{"compound": "baddeleyite (ZrO2)", "system": "Pt-for-Zr substitution (Pt(Zr)), charge +2, spin 1, about C1 symmetry, nucleus: Zr with 7 O at 2.06 to 2.26 Å, 4.33 Å from the atom with the most spin", "method": "PBEsol on HSE06 geometries", "remark": "not checked against measurements; a lower, rearranged state exists", "quadrupole coupling eQVzz/h of ⁹¹Zr [MHz]": -28.0}
{"compound": "HfZrO4", "space_group": "Pc", "system": "W on Hf's site next to a vacancy of Hf, polar orthorhombic phase, Hf and Zr in alternate (001) planes, charge -1, spin 1/2, about C1 symmetry, nucleus: Zr with 7 O at 2.01 to 2.28 Å, 2.15 Å from the atom with the most spin", "method": "r2SCAN on HSE06 geometries", "remark": "this charge is never the stable one", "quadrupole coupling eQVzz/h of ⁹¹Zr [MHz]": -16.9, "net spin on the atom (in its Voronoi cell) [electrons]": -0.011}